[PBEsol] Co2PtNi2, (110) thin film, about 7 Å thick (on the ordered crystal's own axes), with Pd for the outermost Pt: net spin moment = 1.02 μB per atom
[PBEsol] RbTeF6, (11-20) film, about 8 Å thick (on the ordered crystal's own axes), with Cl for the outermost F: E_vac − E_F = 6.82 eV
[r2SCAN] tetragonal VSnO4 (I41md), (110) slab, 9.2 Å film: E_surf = 1.05 J m⁻²
[HSE06] Rh2O3(II)-type Al2O3, Au_Al center, 1 in 16: ΔE_sub = 10.61 eV
[PBEsol] tetragonal Ni2AuSn (I4/mmm): C33 = 203.4 GPa, C44 = 79.43 GPa, ν (Hill average) = 0.382
[PBEsol] tetragonal Nb8Ru (I4/mmm), (101) slab, 6.1 Å film: E_surf = 2.86 J m⁻²
[HSE06] ScPt2Zn (P4/mmm): mean density of states in a window of roughly ±0.2 eV centred on E_F = 0.193 states/eV per atom, ⟨v_F⟩ = 10.36 10⁵ m/s
[PBEsol] tetragonal CrTiCN (P4mm): lattice parameter a = 2.945 angstrom, lattice parameter c = 8.288 angstrom, volumetric mass density = 5.817 g/cm^3, mean NN distance = 2.028 angstrom, separation of the closest pair of atoms = 1.935 angstrom